With r2SCAN+U, we obtain for cubic Ni4Li3NaF12 (space group Im-3, #204) a valence-band separation E_v1 − E_v2 within the VBM spin channel of 0.00 eV.

With r2SCAN meta-GGA, we obtain for SrIrZn3 (space group C2/m) an imaginary part of the dielectric constant due to interband transitions at 3 eV of 8.6 and an imaginary part of the dielectric constant due to interband transitions at 5 eV of 5.1.

Calculations on wurtzite-derived Mg2SbN3 with r2SCAN meta-GGA yield an elastic constant C44 of 68.3 GPa, an elastic constant C55 of 66.0 GPa and an elastic constant C66 of 63.2 GPa.

With r2SCAN+U, we obtain for monoclinic TiMnO4 (space group P2/c, #13) a K_0 of 228 GPa.

With r2SCAN meta-GGA, we obtain for cubic Al4Cu4Ba3 (space group I-43m, #217) a nearest-neighbour bond length d(Cu–Al) of 2.59 angstrom and a nearest-neighbour bond length d(Ba–Cu) of 3.28 angstrom.

Calculations on monoclinic TaIn2RbBr8 (space group P2/m, #10) with HSE06 hybrid DFT yield a calculated minimum direct band gap of 0.99 eV, a calculated electronic band gap E_g with SOC included of 0.86 eV and a calculated spin-orbit-corrected direct band-gap energy of 0.94 eV.

Calculations on triclinic CuAg2AsO4 (space group P1, #1) with r2SCAN shifted to the HSE06 gap yield a calculated absorption onset energy minus bandgap of 0.60 eV, a direct-transition absorption onset at α = 10 × 10⁴ cm⁻¹ of 1.85 eV, an absorption coefficient at 589 nm from direct transitions of 15 per μm and an ideal solar cell efficiency for a 0.5 μm thick absorber with direct absorption only of 16.3 %.

Calculations on monoclinic Co2Sr2Ge2N (space group C2/m, #12) with r2SCAN meta-GGA yield a net spin moment of 0.0 μ_B/atom.

With r2SCAN meta-GGA, we obtain for rhombohedral Na3TeO3F3 (space group R3, #146) a calculated VBM–CBM gap of 3.4 eV.

Calculations on trigonal BaNiP2O8 (space group P-3, #147) with r2SCAN+U yield a nearest-neighbour bond length d(P–O) of 1.52 angstrom, a nearest-neighbour bond length d(Ni–O) of 1.86 angstrom and a nearest-neighbour bond length d(Ba–O) of 2.83 angstrom.

With r2SCAN meta-GGA, we obtain for Mg6Ga8Al (space group R-3) a g(E_F) of 0.39 per eV per atom.

Calculations on orthorhombic PuPaCa2O8 (space group Cmmm, #65) with r2SCAN meta-GGA yield a Pu 5f electron count per atom (filled states) of 4.7, an occupied Pu 5f band center relative to the valence band maximum of -2.14 eV, an O 2p electron count per atom (filled states) of 4.6 and an occupied O 2p band center relative to the valence band maximum of -2.28 eV.

Calculations on hexagonal ordered Ba0.5Ca0.5Pt (space group P-6m2, #187) with r2SCAN meta-GGA yield a V/N of 27 Å³ per atom.

With r2SCAN+rVV10, we obtain for orthorhombic ordered YSb0.75P0.25 (space group Cmmm, #65) an E_form of -1.5 eV atom⁻¹.

With r2SCAN+rVV10, we obtain for monoclinic UBa2Tl3Se6 (space group C2/m, #12) an electron effective mass for density of states calculations of 7.4 m0, an effective DOS N_c (T = 300 K) of 5.1e+20 cm^-3, a gap to the next-higher conduction band in the same spin channel of 0.00 eV, a m_h* of 4.2 m0, a hole density-of-states effective mass of 4.3 m0 and an effective valence band density of states (300 K) of 2.2e+20 cm^-3.

Calculations on Ir5Ga2Si (space group Pbam) with r2SCAN meta-GGA yield a reflectance at a wavelength of 450 nm of 58 %, a reflectance at a wavelength of 550 nm of 57 %, a reflectance at a wavelength of 633 nm of 57 % and a reflectance at a wavelength of 650 nm of 57 %.